With r2SCAN+rVV10, we obtain for a C atom (bonded to O and Mo, and to 2 Co of the surface) of intact adsorbed Mo(CO)6 on pristine Co(0001) (coverage 1.19 per nm²) (remark: at best metastable, as a reacted form is lower) a C-O bond distance of 1.21 Å, a C-Mo bond distance of 2.14 Å, a closest C–Co contact distance to the surface of 1.90 Å, a longest C–Co bond length to the surface of 2.25 Å and a height h above the top non-H atom of the adsorbate-free slab of 1.7 Å.
Calculations on In on Si's site next to a vacancy of Si in diamond cubic Si (Fd-3m) (net spin 2 μB at charge -1 and 1 μB at charge -2) with HISS (remark: it has rearranged away from the named sites; the spin is unsure; such barriers missed their lab check, and real ones can be far lower) yield an electron capture barrier Eb (classical, CCD, initial charge state q = -1) of 0.00 eV and a Marcus-theory energy barrier to electron capture, initial charge -1 of 0.00 eV.
Calculations on a short-circuited ZrB2(0001)/Al0.75Sc0.25N(0001)/ZrB2(0001) capacitor with a wurtzite film and B-terminated electrodes (8 cation planes thick, ordered alloy with zigzag chains of the rarer cation, AlB2-type ZrB2 strained to fit the film, abrupt single-domain model) with r2SCAN+rVV10 (remark: the same calculation in HSE06 missed its lab check) yield an EC − EF at the interface that the polarisation points away from of 1.71 eV, an electron Schottky barrier height with polarization pointing toward the interface of 2.89 eV, a Schottky barrier for holes ΦBp (P away from the contact) of 2.59 eV and a hole injection barrier at the electrode to which the polarization points of 1.40 eV.
Calculations on polar o-ZrO2 with 12.5% of the cations replaced by Ti (stress-free, one quasi-random Zr28Ti4O64 cell) with r2SCAN+rVV10 yield a one third of the trace of the static dielectric tensor at fixed strain of 31.0, a static k value along the long a-axis at fixed strain of 23.9, a static dielectric tensor component ε22 at constant strain of 33.2 and an ε33^S (static, polar axis c) of 35.8.
Calculations on Al(CH2CHCH2)Cl2 on the mixed aluminum/rhodium-terminated RhAl (110) surface with rev-vdW-DF2 yield a ΔE_ZPE upon adsorption of 0.01 eV, a total net Bader charge summed over the adsorbate atoms of -0.09 e, a ΔΦ upon adsorption (1 adsorbate per 1.01 nm²) of 0.23 eV and an upper end of the adsorbate's harmonic vibrational spectrum of 3076 cm^-1.
Calculations on a Ga atom (bonded to 5 O at 1.90 to 2.04 Å) in amorphous In-Ga-O with In:Ga = 2:1 (defect-free, quenched sample 2) with LAK on r2SCAN geometries (remark: such values missed their lab check; a learned potential made the glass) yield a C_Q(⁷¹Ga) of 19.3 MHz.
Calculations on a Ta_Bi center in BiSbTe3 (P2/m) (an ordered alloy) with HSE (remark: a further charge may be stable; this method missed its lab check) yield a max. stable charge state q of 2 e and a lowest stable charge state of 0.00 e.
With r2SCAN+rVV10//rev-vdW-DF2, we obtain for the reaction Ru(EtCp)(dmpd)* → Ru(cyclo[C(CHCH3)CHCHCHCH])(dmpd)* + H* on Ru(0001) precovered with 1.3 (EtCp) per nm² (1.59 nm² cell, dmpd: 2,4-dimethylpentadienyl) (remark: the same calculation in rev-vdW-DF2 missed its lab check on clean surfaces' barriers) a forward activation barrier from the adsorbed reactant of 0.45 eV and a transition-state destabilization relative to the clean surface, both energies referenced to the gas (positive = less stable) of 0.53 eV.
With r²SCAN, we obtain for tetragonal (P42/nmc) HfO2 with Sm on 6.25% of the cation sites and compensating vacancies on 1.56% of the O sites (stress-free, one quasi-random Hf30Sm2O63 cell) (remark: not checked against measurements; the tetragonal cell is distorted, and is tetragonal only on average) an average ion-clamped dielectric constant ε∞ of 4.70.
With HSE, we obtain for interstitial Ni in alpha-GeSe (Pnma) (remark: a lower state may be missing; less sure for a partly filled d or f shell; this method missed its lab check) a (0/+) CTL above the VBM of 0.77 eV and a (0/+) CTL below the CBM of 0.59 eV.
Calculations on Al (Fm-3m) (under a constant hydrostatic tension of 2 GPa, in tension along [100], other stresses relaxed, stress and strain counted from the hydrostatic state) with GGA-PBEsol (remark: past the first instability in r2SCAN) yield a true axial stress σt under 35% tensile strain of 11.4 GPa, a true axial stress σt under 37.5% tensile strain of 11.4 GPa, a true axial stress σt under 40% tensile strain of 11.3 GPa and a true axial stress σt under 42.5% tensile strain of 11.1 GPa.
With r2SCAN+rVV10//rev-vdW-DF2, we obtain for the reaction IrCp(CO)2* → IrCp(CO)* + CO* on Al/Ir-terminated IrAl(110) (remark: the same calculation in rev-vdW-DF2 missed its lab check) a forward activation barrier from the adsorbed reactant of 0.23 eV and a saddle-point energy with respect to the gaseous reactant of -3.06 eV.
Calculations on one Br atom on free-standing monolayer 1H-WS2 with one S vacancy in the upper face (where it lands from below) with r2SCAN+rVV10 yield a height above the sheet's mid-plane of -4.21 Å, a net Bader charge of bromine of -0.29 e, a magnetic moment in the PAW sphere of Br of 0.39 μB, a smallest separation between the guest bromine and any sulfur atom of the host sheet of 2.63 Å, a maximum displacement d_max of any atom in the sheet of 0.09 Å and a total m_spin of 1 Bohr magnetons.
With RPBE, we obtain for chlorine substituted for aluminum at the coincidence-site-lattice (CSL) interface of Al3Sc(111) and Ti(0001) (one solute atom per 0.87 nm², matched at 1:4 surface cells, rotated by 0°, Ti strained by -1.6% and -1.6%) (remark: the same calculation in r2SCAN missed its lab check; an idealized interface, with no sites tried inside the Ti; the conductor would break within itself first) a Δ(2γ_int) per solute atom in the Rice-Wang model, solute on the Al3Sc fracture surface (negative = embrittling) of -2.04 eV.
With r²SCAN, we obtain for an Al atom (bonded to 3 O at 1.77 to 1.85 Å and 2 Ru at 2.52 to 2.92 Å; 2.3 Å into the amorphous Al2O3 from the electrode's outer plane) in a stack of amorphous Al2O3 between Ru(0001) electrodes (remark: one small model of the interface; the stack has a lower, rebuilt form) a net atomic charge of Al from Bader analysis of the ground state of 2.39 e and a number of extra electrons on the core-ionised atom in bands within approximately 1 eV of the Fermi level of 0.02.
With r²SCAN, we obtain for Rh_Ta substitutional defect in amorphous Ta2N (mean over sites) (remark: a learned potential made the glass) a net Bader charge of Rh of -0.46 e, a Bader region volume of the Rh atom of 17.5 Å3, a magnetic moment per Rh atom of 0.0 Bohr magnetons and a d_min(Rh–X), X = any neighbouring atom of 2.09 Å.